r2SCAN+rVV10 predicts that Al-doped tetragonal (P42/nmc) Hf0.5Zr0.5O2 with Al on 12.5% of cation sites and compensating vacancies on 3.12% of O sites (polar-phase (001) in-plane lattice, ε∥ = -2%, this phase in its lowest-energy epitaxial orientation, single quasirandom Hf14Zr14Al4O62 supercell) (remark: the tetragonal cell is distorted, and is tetragonal only on average) has a density of 7.803 g/cm³ and an effective polar phonon frequency of 278 cm-1.

r2SCAN+rVV10 gives tetragonal (P42/nmc) HfO2 with Sc on 12.5% of the cation sites and compensating vacancies on 3.12% of the O sites (clamped to the polar phase's (001) plane at -2% biaxial strain, in its own lowest orientation, one quasi-random Hf28Sc4O62 cell) (remark: the tetragonal cell is distorted, and is tetragonal only on average) a density of 9.886 g/cm³ and an effective polar phonon frequency of 238 cm-1.

GGA-PBEsol predicts that antisite disorder in ScAl in Pm-3m (long-range order parameter 0.75, where 1 is ordered and 0 random) has a density of 3.12 g/cm³ and a volume change from the perfect crystal with as many sites (uncertain by 0.5 points or more) of 1.8 %.

rev-vdW-DF2 predicts that solid Ca(C9H10BN6)2 (C9H10BN6 has SMILES c1cnn([BH-](n2cccn2)n2cccn2)c1) (hypothetical molecular crystal isostructural with its strontium counterpart, space group P21/c, 4 formula units per primitive cell) has a density of 1.371 g/cm³ and a lattice constant along the unique axis of 14.785 Å.

GGA-PBEsol gives Si randomly substituted for Hf in HfSi in Pnma (6.2 defects per 100 lattice sites, i.e. 12% of the Hf sublattice) (remark: many defects may have changed form on relaxing; not fully relaxed) a density of 9.35 g/cm³ and a volume change from the perfect crystal with as many sites (uncertain by 0.5 points or more) of 0.0 %.

r2SCAN+rVV10 gives the monoclinic (P21/c) phase of ZrO2 doped with Ce at 6.25% of cation sites in a planar arrangement filling adjacent cation layers in sequence, perpendicular to the polar phase's c axis (Zr30Ce2O64 supercell, zero stress) a density of 5.906 g/cm³ and an effective polar phonon frequency of 340 cm-1.

r2SCAN+rVV10 gives polar orthorhombic (Pca21) Hf0.5Zr0.5O2 with Y on 12.5% of the cation sites and compensating vacancies on 3.12% of the O sites ((001)-oriented film at 0% biaxial strain, single Hf14Zr14Y4O62 special quasirandom structure) a density of 7.772 g/cm³ and an effective polar phonon frequency of 288 cm-1.

r2SCAN+rVV10 gives Y-doped tetragonal (P42/nmc) HfO2 with Y on 6.25% of cation sites and compensating vacancies on 1.56% of O sites (polar-phase (001) in-plane lattice, ε∥ = -2%, this phase in its lowest-energy epitaxial orientation, single quasirandom Hf30Y2O63 supercell) a density of 10.470 g/cm³ and an effective polar phonon frequency of 217 cm-1.

GGA-PBEsol gives C atoms randomly occupying interstitial sites in Ti in P63/mmc (N_defects/N_sites = 3.1/100) a density of 4.73 g/cm³ and a volume change from the perfect crystal with as many sites (uncertain by 0.5 points or more) of 1.3 %.

r2SCAN+rVV10 predicts that 12.5 cat% Si-doped t-HfO2 (P42/nmc) with dopants filling, one after another, neighboring cation layers normal to the polar-phase a axis (Hf28Si4O64 supercell, zero stress) (remark: the tetragonal cell is distorted, and is tetragonal only on average) has a density of 9.725 g/cm³ and an effective polar phonon frequency of 272 cm-1.

r2SCAN+rVV10 gives polar orthorhombic (Pca21) ZrO2 with Ba on 3.12% of the cation sites and compensating vacancies on 1.56% of the O sites ((001) film at -3% biaxial strain, one quasi-random Zr31BaO63 cell) a density of 6.273 g/cm³ and an effective polar phonon frequency of 323 cm-1.

GGA-PBEsol gives amorphous Ru65O35 (melt-quenched) (remark: not fully relaxed; a learned potential made the glass) a density of 9.65 g/cm³.

r2SCAN+rVV10 predicts that wurtzite AlN with Mg on 16.7% of the cation sites and Si on 16.7% of the cation sites ((0001) film at 0% biaxial strain, one quasi-random Al32Mg8Si8N48 cell) has a density of 3.228 g/cm³, an effective polar phonon frequency (perpendicular to c) of 654 cm-1 and an effective polar phonon frequency (along c) of 606 cm-1.

r2SCAN+rVV10 gives wz-GaN:Zn,Zr with 25% Zn and 25% Zr as percentages of all cation sites (0 GPa, Ga24Zn12Zr12N48 quasirandom supercell, single configuration) a density of 5.899 g/cm³, an effective polar phonon frequency (perpendicular to c) of 505 cm-1 and an effective polar phonon frequency (along c) of 346 cm-1.

r2SCAN+rVV10 predicts that tetragonal (P42/nmc) HfO2 with Sn on 6.25% of the cation sites (clamped to the polar phase's (111) plane at +2% biaxial strain, in its own lowest orientation, one quasi-random Hf30Sn2O64 cell) (remark: the tetragonal cell is distorted, and is tetragonal only on average) has a density of 10.221 g/cm³ and an effective polar phonon frequency of 165 cm-1.

rev-vdW-DF2 predicts that solid TiCl4 (molecular crystal, space group P21/c, 4 formula units per primitive cell) has a density of 2.138 g/cm³, a lattice constant along the unique axis of 6.463 Å and a lowest optical phonon wavenumber at Γ of 38 cm-1.